{"formula": "strontium hafnium oxide", "sg": "Cmcm", "case": "+2% strain applied along the [100] axis", "experiment": "unstrained SrHfO3 (perovskite): density = 7.74 g/cm³ (from unit-cell volume)", "xc": "DFT-HSE06", "lattice constant a [angstrom]": 6.041, "lattice constant b [angstrom]": 12.23, "c [angstrom]": 5.725, "volumetric mass density [g/cm³]": 4.930, "mean nearest-neighbor separation [angstrom]": 2.036, "smallest first-neighbour distance of oxygen [angstrom]": 1.857}
{"formula": "cubic double perovskite TaBiBa2O6", "case": "at 2.5 GPa", "xc": "DFT-HSE06", "lattice constant a [angstrom]": 8.543, "volumetric mass density [g/cm³]": 8.102, "mean nearest-neighbor separation [angstrom]": 2.218, "smallest first-neighbour distance of tantalum [angstrom]": 1.976, "longest Ta bond length in the first coordination shell [angstrom]": 1.976, "relative volume variation [%]": -1.692}
{"formula": "Pb2RhHf6", "sg": "P-62m", "xc": "DFT-r2SCAN", "lattice constant a [angstrom]": 8.009, "c [angstrom]": 3.490, "volumetric mass density [g/cm³]": 13.61, "mean nearest-neighbor separation [angstrom]": 2.854, "smallest first-neighbour distance of hafnium [angstrom]": 2.638, "longest Hf bond length in the first coordination shell [angstrom]": 3.490}
{"formula": "LaYO3", "sg": "P-6m2", "case": "-0.8% biaxial strain in the (0001) plane", "xc": "DFT-HSE06", "lattice constant a [angstrom]": 6.087, "c [angstrom]": 3.144, "volumetric mass density [g/cm³]": 4.540, "mean nearest-neighbor separation [angstrom]": 2.323, "smallest first-neighbour distance of yttrium [angstrom]": 2.300, "longest Y bond length in the first coordination shell [angstrom]": 2.300}
{"formula": "scheelite-type zirconium(IV) silicate", "case": "at 4 GPa", "experiment": "ZrSiO4 (scheelite type, I41/a) at ambient pressure: density = 5.19 g/cm³; ZrSiO4 (scheelite-type, I41/a): a = 4.73, c = 10.48 Å (high-pressure phase)", "xc": "DFT-HSE06", "lattice constant a [angstrom]": 4.711, "c [angstrom]": 10.41, "volumetric mass density [g/cm³]": 5.269, "mean nearest-neighbor separation [angstrom]": 1.725, "smallest first-neighbour distance of silicon [angstrom]": 1.643, "longest Si bond length in the first coordination shell [angstrom]": 1.643}
{"formula": "Ir3PtCu", "sg": "R3m", "case": "at 2.5 GPa", "xc": "DFT-PBEsol", "lattice constant a [angstrom]": 2.705, "c [angstrom]": 32.51, "volumetric mass density [g/cm³]": 20.19, "mean nearest-neighbor separation [angstrom]": 2.635}
{"formula": "Zr2In2Se3S3", "sg": "Pm", "case": "+1% biaxial strain parallel to (001)", "xc": "DFT-r2SCAN", "lattice constant a [angstrom]": 6.695, "lattice constant b [angstrom]": 6.484, "c [angstrom]": 6.668, "volumetric mass density [g/cm³]": 4.937, "mean nearest-neighbor separation [angstrom]": 2.671, "smallest first-neighbour distance of selenium [angstrom]": 2.771}
{"formula": "C10H6As4O4", "sg": "Fmmm", "case": "+2.4% biaxial strain in the (001) plane", "xc": "r2SCAN+D3(BJ)", "lattice constant a [angstrom]": 6.641, "lattice constant b [angstrom]": 12.16, "c [angstrom]": 18.09, "volumetric mass density [g/cm³]": 2.228, "mean nearest-neighbor separation [angstrom]": 1.272, "smallest first-neighbour distance of hydrogen [angstrom]": 0.974}
{"formula": "C10H6Te2", "sg": "P-1", "xc": "HSE06+D3", "lattice constant a [angstrom]": 5.811, "lattice constant b [angstrom]": 8.116, "c [angstrom]": 10.41, "volumetric mass density [g/cm³]": 2.674, "mean nearest-neighbor separation [angstrom]": 1.260, "smallest first-neighbour distance of hydrogen [angstrom]": 1.080}
{"formula": "Hf4S4Se3Te", "sg": "P3m1", "xc": "r2SCAN+D3(BJ)", "lattice constant a [angstrom]": 3.702, "c [angstrom]": 24.50, "volumetric mass density [g/cm³]": 6.891, "mean nearest-neighbor separation [angstrom]": 2.605}
{"formula": "ZnCu2O4", "sg": "I4_1/a", "case": "+1.2% biaxial strain parallel to (001)", "xc": "DFT-r2SCAN", "lattice constant a [angstrom]": 5.412, "c [angstrom]": 9.404, "volumetric mass density [g/cm³]": 6.184, "mean nearest-neighbor separation [angstrom]": 1.881, "smallest first-neighbour distance of copper [angstrom]": 1.833, "longest Cu bond length in the first coordination shell [angstrom]": 1.842}
{"formula": "Ni2Pd2PtFe3", "sg": "Amm2", "case": "-0.5% biaxial strain parallel to (010)", "xc": "DFT-PBEsol", "lattice constant a [angstrom]": 2.618, "lattice constant b [angstrom]": 14.84, "c [angstrom]": 5.166, "volumetric mass density [g/cm³]": 11.46, "mean nearest-neighbor separation [angstrom]": 2.511, "smallest first-neighbour distance of iron [angstrom]": 2.444}